Calculated properties

HSE06 + one-dimensional multiphonon theory gives an O monovacancy in zircon-type O4SiZr (spin magnetic moments of 1 and 0 μB in charge states +1 and 0, respectively) (remark: one charge is never the lowest (negative U); other routes probably dominate; such values missed their lab check badly, and real capture can be far faster) a direct multiphonon capture cross-section at 150 K (hole capture at charge 0) of 1.4e-24 cm², a direct multiphonon capture cross-section at 450 K (hole capture at charge 0) of 3e-23 cm², a direct multiphonon capture coefficient at 300 K (hole capture at charge 0) of 3.6e-17 cm³/s and an activation energy of the capture cross-section near 300 K (hole capture at charge 0) of 0.09 eV.